DFT results

- Cu6GeSc2 (space group C2/m): OFR2 (remark: doubtful: it includes the strain energy of another functional's geometry) ΔH_f -0.24 eV per atom
- K2IrBr6 (space group Fm-3m): GGA-PBEsol bulk elastic modulus 17 GPa
- Ca3O17STe3Zr3 (space group P1): DD-r²SCANH calculated maximum bandgap in the neighbourhood of the Fermi energy 4.447 eV, calculated E_gap (HOMO-LUMO) 4.447 eV
- AlCo3Nb2(10-10) (space group P63/mmc), 12.6 Å film: HSE vacuum work function 4.29 eV
- CeGa6Ir2La (space group Amm2): HSE (remark: doubtful: it includes the strain energy of another functional's geometry) enthalpy of mixing ΔH_mix from the I4mm end members CeIrGa3 and LaIrGa3 5.515 meV/atom
- Hf4ZrCo5 (space group P4/mmm), (110) surface, 8.8 Å film: MACE-MPA-0 (machine-learned potential) specific surface energy 1.60 J/m2
- AgBaBiSr(110) (space group F-43m), 11.5 Å film: PET-OMat-S (machine-learned potential) specific surface energy 0.40 J/m2
- Ga6HfTi5 (space group Immm), Ti_Ga (q = 0) center (next to 4 Ga, 1 Hf and 7 Ti), 36-atom cell, from the pure elements: HSE (remark: doubtful: it includes the strain energy of another functional's geometry) ΔE_f 1.49 eV
- Br4MnPb (space group P2/m), freestanding sheet, 1 layer: rVV10 magnetic moment per atom 0.83 μ_B/atom
- AuPtRhTi(100) (space group I-4m2), 9.9 Å film: r²SCAN+SOC average DOS within approximately ±0.2 eV of the Fermi level 0.660 states/eV per atom
- Ni10AlIn5 (space group Immm): GGA-PBEsol average DOS within approximately ±0.4 eV of the Fermi level 0.592 states/eV per atom, enthalpy of mixing ΔH_mix from the Cmmm end members Ni5Al3 and Ni5In3 8.829 meV/atom
- H3LiMg (space group R-3), Co_Li center, 1 in 8: GGA-PBEsol M_tot per cell 2 μ_B, largest single-site spin moment (m_max) 1.444 μ_B
- C2PSbSc4 (space group P-6m2): LDA average DOS within approximately ±0.4 eV of the Fermi level 0.262 states/eV per atom
- HfTiNbSn, (110) film, about 12 Å thick: rMS-RPBEl average DOS within approximately ±0.2 eV of the Fermi level 0.962 states/eV per atom
- AlV3(110) (space group P4/mmm), 10.8 Å film: GGA-PBEsol vacuum work function 4.80 eV
- SrMgCu2P2 (space group C2/m): GGA-PBEsol (remark: doubtful: it relaxed to a cell whose proportions differ from the given one's by over 8%) calculated band gap E_g 0.00 eV
- Cd3Hg2MgTe6 (space group C2), Al_Hg center (site 2 of 2), 1 in 6: GGA-PBEsol calculated maximum bandgap in the neighbourhood of the Fermi energy 0.485 eV, calculated E_gap (HOMO-LUMO) 0.000 eV
- Co3Mn3Si2(11-20) (space group R3m), 5.9 Å film: r²SCAN calculated band gap E_g 0.00 eV
- Al5As7Ga2 (space group R3m), Al_Ga (q = 0) center (site 1 of 2), 42-atom cell, from the pure elements: HSE (remark: doubtful: it includes the strain energy of another functional's geometry) ΔE_f -0.32 eV
- half-Heusler GeNiZr (space group F-43m), B_Ge center, 1 in 8: r²SCAN+SOC substitution energy E_sub 3.04 eV
- Cl2Rb (space group I4/mmm): HISS calculated smallest direct gap 4.891 eV
- YbNi4As2 (space group P42/mnm), (001) surface, 7.4 Å film: PET-OMat-S (machine-learned potential) specific surface energy 1.51 J/m2
- γ′-AlPt3, Mn_Pt center, 1 in 24: optPBE-vdW average DOS within approximately ±0.4 eV of the Fermi level 0.552 states/eV per atom, spin polarization ratio near the Fermi energy 9.79 %, M_tot per cell 4.126 μ_B, largest single-site spin moment (m_max) 3.505 μ_B
- IrO2PtRaSe4 (space group C2): GGA-PBEsol ΔH_f -0.69 eV per atom